Simulation summary

HF on F-precovered (14.4 F/nm²) Ru/Si-terminated CsCl-type RuSi(110), 0.97 nm² cell by rev-vdW-DF2 (remark: the surface itself rearranges; the layer rearranges into a lower form than its reference; an adsorbed state may be short-lived; the layer has a lower arrangement that the search missed; the search may have missed a lower arrangement of the layer; may include a further rebuilding of the surface; the layer is metastable) → shortest bond from adsorbate F to surface Ru 2.32 Å, F-H bond length within the adsorbate 0.97 Å